Computed values

Ba3Sr3Pb2SbGe3 (C2, no. 5), +2% biaxial strain in the (010) plane by DFT (PBEsol) -> D(E) averaged from about 0.4 eV below to about 0.4 eV above E_F 0.556 states/eV per atom, strain energy per atom 5.867 meV/atom, average in-plane stress (σ_xx + σ_yy)/2 (tensile > 0) 1.331 GPa
SrCuO6I (P-31c, no. 163), -1% biaxial strain in the (0001) plane by DFT (PBEsol) (remark: doubtful: the average over energy may be far from the value at the Fermi level itself, and can even change the other way) -> D(E) averaged from about 0.4 eV below to about 0.4 eV above E_F 0.555 states/eV per atom
arsenic monosulfide (AsS) (Cmc21, no. 36), at 4.5 GPa by HSE06+D3(BJ) -> D(E) averaged from about 0.4 eV below to about 0.4 eV above E_F 0.257 states/eV per atom
La2Lu2SiGeO (Cmmm, no. 65) by HISS -> D(E) averaged from about 0.4 eV below to about 0.4 eV above E_F 0.580 states/eV per atom